Calculated properties

a free-standing (111) film of 5 cation layers cut from polar orthorhombic (Pca21) Hf0.5Zr0.5O2, polar axis c, Hf and Zr in alternate planes, with 4 H2O taken up on each face and 1 × (H⁺ taken off on the positive face and H⁺ added on the negative face) per 45 Å² cell by one-shot HSE06 on r2SCAN+rVV10 orbitals and geometries (remark: this method missed its lab check; some molecules are loosely bound and turn easily; sensitive to the arrangement of H; the k-mesh can miss a band edge) => ionisation energy (from the bulk band edge, polarization's positive face) 6.67 eV, ionisation energy (from the bulk band edge, polarization's negative face) 5.99 eV
freestanding (001)-oriented HfO2 thin film 4 cation layers thick, cut from the ferroelectric orthorhombic Pca2_1 phase, polar axis c, with 2 H2O taken up on each face and 1 × (H⁺ taken off on the positive face and H⁺ added on the negative face) per 26 Å² cell by r2SCAN+rVV10 (remark: the same calculation in HSE06 missed its lab check; sensitive to the arrangement of H; the k-mesh can miss a band edge) => ionisation energy (from the bulk band edge, polarization's positive face) 6.09 eV, ionisation energy (from the bulk band edge, polarization's negative face) 5.53 eV
freestanding (110)-oriented ZrO2 thin film 12 cation layers thick, cut from the ferroelectric orthorhombic Pca2_1 phase, polar axis c, bare by one-shot HSE06 on r2SCAN+rVV10 orbitals and geometries (remark: this method missed its lab check; the k-mesh can miss a band edge) => ionisation energy (from the bulk band edge, mean of both faces) 6.86 eV